Within r2SCAN+rVV10 with HSE06 band edges, a manganese-on-indium substitution in silver cadmium indium sulfide AgCd₂InS₄ in I4̄2m, no. 121 is found to have an emission width at 300 K (electron capture at charge 0) of 0.28 eV. Within r2SCAN with HSE06 band edges, a nitrogen-on-oxygen substitution in lithium oxide Li₂O₂ in P6̄2m, no. 189 (2e site (0, 0, 0.31), in equilibrium with the decomposition products of the host) is found to have a formation energy with Fermi level at valence band top (charge +1) of 2.40 eV, a formation energy with Fermi level at valence band top (charge 0) of 3.37 eV and a formation energy with Fermi level at valence band top (charge -1) of 5.37 eV. Within r2SCAN with HSE06 band edges, a strontium-on-lanthanum antisite defect in strontium lanthanum oxide SrLa₂O₄ in Fd3̄m, no. 227 (at the defect's most favorable μ limit) (remark: further charges may be stable) is found to have a formation energy with Fermi level at valence band top (charge +1) of 1.86 eV, a formation energy with Fermi level at valence band top (charge 0) of 1.32 eV and a formation energy with Fermi level at valence band top (charge -1) of 2.20 eV. Hole self-trapping in silver copper sulfide AgCuS in Pnma, no. 62 was studied in r²SCAN (remark: no self-trapped carrier was found), where its trapping energy equals 0.00 eV. The (210) surface of LaInF6 in Fm-3m (ending in F over F and LaInF2, from the bulk band edges) was studied in HSE, where its electron affinity equals 2.38 eV. the barium cobalt germanide BaCoGe in P4/nmm, no. 129 was studied in r2SCAN+rVV10, where its nearest neighbours (Co–Ge) equals 2.37 Å and its nearest neighbours (Ba–Ge) equals 3.34 Å. AgBi₂O₃F in P2₁/m, no. 11 was studied in r2SCAN+rVV10, where its energy above hull equals 50 meV/atom, its cohesive energy equals 3.86 eV/atom, its density equals 8.77 g/cm³ and its formation energy with spin-orbit coupling equals -1.205 eV/atom. Within r²SCAN, the (110) surface of magnesium palladium silicide Mg₅Pd₁₀Si₁₆ in F4̄3m, no. 216 (top layer Si (out of 4 Si), then Mg₃Pd₄Si₄ and, on the other side, top layer 3 Si (out of 4 Si), then Mg) is found to have a mean surface energy of 1.24 J/m² and a mean tensile surface stress averaged over directions of 0.7 N/m.